Formula, System, Functional, Remark, Result
"substrate-free Hf0.5Zr0.5O2 film 8 cation layers thick, cut parallel to the (100) plane of the tetragonal P42/nmc crystal", "top and bottom each with 1 extra O as peroxide per 37 Å² cell, alternating atomic layers of Hf and Zr, (hkl) in the 3.6 × 3.6 × 5.2 Å setting", r2SCAN on r2SCAN+rVV10 geometries, not checked against measurements; it may have no barrier to the lower form; only metastable, "surface energy (mean of both faces, relative to the crystal and free O2 at 0 K) 1.69 J m⁻²; E_rel w.r.t. monoclinic P21/c bulk and O2(g) at 0 K 602.3 meV per cation; magnitude of the vacuum-level step across the film 0.03 eV"
vacuum-separated ZrO2 (100) slab containing 6 cation planes and constructed from the non-centrosymmetric orthorhombic structure (space group Pca2_1), "polar axis: c, adsorbates: none", r2SCAN on r2SCAN+rVV10 geometries, not checked against measurements; it may have no barrier to the lower form; only metastable, surface energy (mean of both faces) 1.50 J m⁻²; energy difference E − Em (m: bulk monoclinic P21/c phase) 452.9 meV per cation; magnitude of the vacuum-level step across the film 0.00 eV